DFT results

Task: estimate the r2SCAN+rVV10 result for the reaction O-GaEt2* + H2O → O-GaEt(OH)* + C2H6 (co-reactant's ligand exchange; following O-H* + GaEt3 → O-GaEt2* + C2H6; the grafted Ga is bonded to one O and one OH of the surface) on hydroxylated wurtzite ZnO(0001), with 5.6 bridging OH per nm² (1.08 nm² cell) (remark: the polar slab has an unscreened field; the saddle covers only a later part of the step).
Answer: R(Ga-O) in the transition-state geometry, new bond 1.89 Å, R(H-O) in the transition-state geometry, new bond 0.97 Å, R(H-C) in the transition-state geometry, new bond 1.33 Å, transition-state interatomic distance of the O–H bond broken in the reaction, smaller of two values 1.34 Å, TS bond length of the longer of the two O–H bonds that are cleaved 3.04 Å and R(Ga-C) in the transition-state geometry, bond broken 2.25 Å